When LaNiC2 (space group Amm2) is calculated with r²SCAN, the absorption of a small sphere in water (400 to 700 nm) is 14 μm²/μm³ and the absorption of a small sphere in water (700 to 1350 nm) is 6.3 μm²/μm³.
We ran r²SCAN on CeMnSi₂Tc (space group No. 119) and found that its absorption of a small sphere in water (400 to 700 nm) is 16 μm²/μm³ and its absorption of a small sphere in water (700 to 1350 nm) is 4.4 μm²/μm³.
When Al₄Ba₂SnZn₃ (space group No. 115) is calculated with r²SCAN, the absorption of a small sphere in water (400 to 700 nm) is 12 μm²/μm³ and the absorption of a small sphere in water (700 to 1350 nm) is 6.2 μm²/μm³.
When Ca₆GaMg₅ (space group No. 71) is calculated with r²SCAN, the absorption of a small sphere in water (400 to 700 nm) is 31 μm²/μm³ and the absorption of a small sphere in water (700 to 1350 nm) is 7.7 μm²/μm³.
When SbSeTh (space group No. 129) is calculated with r2SCAN+rVV10, the absorption of a small sphere in water (400 to 700 nm) is 14 μm²/μm³ and the absorption of a small sphere in water (700 to 1350 nm) is 8.5 μm²/μm³.
We ran r²SCAN on EuIn₂Y (space group No. 123) and found that its absorption of a small sphere in water (400 to 700 nm) is 16 μm²/μm³ and its absorption of a small sphere in water (700 to 1350 nm) is 5.0 μm²/μm³.
When MgZr5Zn4 (space group P4/mmm) is calculated with r²SCAN, the absorption of a small sphere in water (400 to 700 nm) is 13 μm²/μm³ and the absorption of a small sphere in water (700 to 1350 nm) is 4.4 μm²/μm³.
We ran r²SCAN on GaMgSi (space group No. 62) and found that its absorption of a small sphere in water (400 to 700 nm) is 7.5 μm²/μm³ and its absorption of a small sphere in water (700 to 1350 nm) is 3.4 μm²/μm³.
We ran r²SCAN on BiIn₂Pt₈ (space group No. 123) and found that its absorption of a small sphere in water (400 to 700 nm) is 13 μm²/μm³ and its absorption of a small sphere in water (700 to 1350 nm) is 2.7 μm²/μm³.
We ran r²SCAN on Au₁₀CaPd₂ (space group No. 69) and found that its absorption of a small sphere in water (400 to 700 nm) is 22 μm²/μm³ and its absorption of a small sphere in water (700 to 1350 nm) is 4.9 μm²/μm³.
When BLaPdRh₂ (space group No. 123) is calculated with r²SCAN, the absorption of a small sphere in water (400 to 700 nm) is 12 μm²/μm³ and the absorption of a small sphere in water (700 to 1350 nm) is 2.8 μm²/μm³.
When As₂AuCa₂Cu (space group No. 187) is calculated with r²SCAN, the absorption of a small sphere in water (400 to 700 nm) is 10 μm²/μm³ and the absorption of a small sphere in water (700 to 1350 nm) is 1.7 μm²/μm³.
We ran r²SCAN on CaCuGe₃ (space group No. 12) and found that its absorption of a small sphere in water (400 to 700 nm) is 15 μm²/μm³ and its absorption of a small sphere in water (700 to 1350 nm) is 4.5 μm²/μm³.
When Nb₂WZn (space group No. 123) is calculated with r²SCAN, the absorption of a small sphere in water (400 to 700 nm) is 10 μm²/μm³ and the absorption of a small sphere in water (700 to 1350 nm) is 3.3 μm²/μm³.
When CuIr₃Rh₁₂ (space group No. 123) is calculated with r²SCAN, the absorption of a small sphere in water (400 to 700 nm) is 6.7 μm²/μm³ and the absorption of a small sphere in water (700 to 1350 nm) is 1.5 μm²/μm³.
We ran r²SCAN on Ca₃Cu₄Ga₄ (space group No. 217) and found that its absorption of a small sphere in water (400 to 700 nm) is 20 μm²/μm³ and its absorption of a small sphere in water (700 to 1350 nm) is 5.2 μm²/μm³.
When AgGa₂Sn (space group No. 15) is calculated with r²SCAN, the absorption of a small sphere in water (400 to 700 nm) is 7.2 μm²/μm³ and the absorption of a small sphere in water (700 to 1350 nm) is 1.7 μm²/μm³.
When AlCa₄Ge₃ (space group No. 25) is calculated with r²SCAN, the absorption of a small sphere in water (400 to 700 nm) is 12 μm²/μm³ and the absorption of a small sphere in water (700 to 1350 nm) is 6.1 μm²/μm³.
When Mg14NiZn (space group Amm2) is calculated with r²SCAN, the absorption of a small sphere in water (400 to 700 nm) is 5.8 μm²/μm³ and the absorption of a small sphere in water (700 to 1350 nm) is 1.7 μm²/μm³.
When AlIr₂W (space group No. 123) is calculated with r²SCAN, the absorption of a small sphere in water (400 to 700 nm) is 9.2 μm²/μm³ and the absorption of a small sphere in water (700 to 1350 nm) is 5.6 μm²/μm³.
We ran r²SCAN on Ni₈Sc₃Zn (space group No. 160) and found that its absorption of a small sphere in water (400 to 700 nm) is 17 μm²/μm³ and its absorption of a small sphere in water (700 to 1350 nm) is 3.8 μm²/μm³.
When Rh3Au2Bi8 (space group Cmmm) is calculated with r2SCAN+rVV10, the absorption of a small sphere in water (400 to 700 nm) is 13 μm²/μm³ and the absorption of a small sphere in water (700 to 1350 nm) is 4.6 μm²/μm³.
We ran r²SCAN on AlGaZn₂Zr₂ (space group No. 187) and found that its absorption of a small sphere in water (400 to 700 nm) is 13 μm²/μm³ and its absorption of a small sphere in water (700 to 1350 nm) is 5.2 μm²/μm³.
We ran r²SCAN on GeIrMg₂ (space group No. 194) and found that its absorption of a small sphere in water (400 to 700 nm) is 18 μm²/μm³ and its absorption of a small sphere in water (700 to 1350 nm) is 4.6 μm²/μm³.
When Ag₅Sr₂Zn₁₂ (space group No. 166) is calculated with r²SCAN, the absorption of a small sphere in water (400 to 700 nm) is 17 μm²/μm³ and the absorption of a small sphere in water (700 to 1350 nm) is 2.4 μm²/μm³.
We ran r²SCAN on Ag₅BiMg₆ (space group No. 71) and found that its absorption of a small sphere in water (400 to 700 nm) is 12 μm²/μm³ and its absorption of a small sphere in water (700 to 1350 nm) is 2.6 μm²/μm³.
We ran r²SCAN on HfZrCu (space group P4/mmm) and found that its absorption of a small sphere in water (400 to 700 nm) is 13 μm²/μm³ and its absorption of a small sphere in water (700 to 1350 nm) is 4.8 μm²/μm³.
When Al₃FeSi₂ (space group No. 108) is calculated with r²SCAN, the absorption of a small sphere in water (400 to 700 nm) is 6.9 μm²/μm³ and the absorption of a small sphere in water (700 to 1350 nm) is 2.2 μm²/μm³.
We ran r2SCAN+rVV10 on Cs3Ag2CdBr9 (space group P-3m1) and found that its absorption of a small sphere in water (400 to 700 nm) is 5.2 μm²/μm³ and its absorption of a small sphere in water (700 to 1350 nm) is 26 μm²/μm³.
When Co₂SiSr (space group No. 166) is calculated with r²SCAN, the absorption of a small sphere in water (400 to 700 nm) is 20 μm²/μm³ and the absorption of a small sphere in water (700 to 1350 nm) is 6.0 μm²/μm³.
When Ag₆Al₅Zn (space group No. 12) is calculated with r²SCAN, the absorption of a small sphere in water (400 to 700 nm) is 9.0 μm²/μm³ and the absorption of a small sphere in water (700 to 1350 nm) is 3.6 μm²/μm³.
We ran r²SCAN on La₄NO₃ (space group No. 65) and found that its absorption of a small sphere in water (400 to 700 nm) is 52 μm²/μm³ and its absorption of a small sphere in water (700 to 1350 nm) is 3.8 μm²/μm³.